formula	case	method	remark	initial-state Zn 1s binding energy relative to the average for zinc in the defect-free film [eV]	ΔE$_B$(Zn 1s, initial state) with respect to the same site in the defect-free cell [eV]
InGaZnO$_4$ (amorphous, low density, 5.53 g/cm³)	Zn atom (bonded to 4 O; 3.96 Å from the defect) at an O vacancy (charge +2; the missing O was bonded to 3 Ga and 1 Zn; nearest metals Ga at 2.1 Å, Zn at 2.3 Å, Ga at 2.4 Å, Ga at 2.4 Å and Ga at 3.1 Å)	r2SCAN	not checked against measurements; a learned potential made the glass; without the cell's charged background, about 0.2 eV higher per unit of positive charge; with the core hole its sign may differ	0.17	0.16